DFT results

We ran PBE on a sheet of CrCoS2Br2 and found that its ΔH_f is -0.61 eV atom⁻¹.
When θ-TaN (11-20) (7.3 Å film) is calculated with revPBE (remark: doubtful: it includes the strain energy of another functional's geometry), the surface energy per unit area is 2.93 J m⁻².
We ran r2SCAN on BiSbSeTe2 (space group R3m, #160) (remark: doubtful: it includes the strain energy of another functional's geometry) and found that its ΔH_f is -0.25 eV atom⁻¹.
When BaSrTi2O6 (space group Fm-3m, #225) is calculated with PBEsol (remark: doubtful: the cell and its end members may not have kept one structure), the energy of mixing ΔE_mix (reference states: SrTiO3 and BaTiO3, both in space group Pm-3m) is 7.839 meV atom⁻¹.
We ran PBE on the (0001) surface of dhcp Co (space group P63/mmc) (18.2 Å film) and found that its magnetic moment per atom is 1.65 μ_B/atom.
When Ru (111) (space group Fm-3m, #225) (15.4 Å film) is calculated with WC (remark: doubtful: it includes the strain energy of another functional's geometry), the surface energy per unit area is 2.67 J m⁻².
When TiO2 (space group C2221, #20) is calculated with HSEsol, the theoretical max. energy gap near E_F is 4.824 eV and the theoretical energy gap between occupied and unoccupied states is 4.824 eV. When TiO2 (TiO2(B)) is measured, the band gap is 3.0 eV (n-type).
We ran GW (G₀W₀@PBEsol) on Na2Li2Se3S (space group P3m1, #156) and found that its theoretical band gap is 1.40 eV.
We ran PBEsol on Ta3Ge2Si4 (001) (space group C222, #21) (6.6 Å film) and found that its near-Fermi-level density of states (DOS, window half-width ≈ 0.2 eV) is 0.794 states/eV per atom.
When Li2AlBS4 (space group I-4, #82) is calculated with PBE, the longitudinal acoustic velocity (polycrystalline average) is 6.680 km s⁻¹, the polycrystalline transverse sound velocity is 3.653 km s⁻¹ and the θ_D from elastic constants is 465.7 K.
When the (11-20) surface of MgHgSe2 (space group R3m) (8.6 Å film) is calculated with PBEsol, the theoretical min. direct gap is 1.393 eV.
When a Ni atom occupying a Cu lattice site (Ni_Cu) in CuAl2 (space group I4/mmm, #139) (1 in 9) is calculated with PBE+D3(BJ), the a is 2.734 Å, the lattice constant c is 11.20 Å, the average nearest-neighbor distance at the 12-coordinate dopant site is 2.626 Å and the relative change in volume per atom is -0.481 %.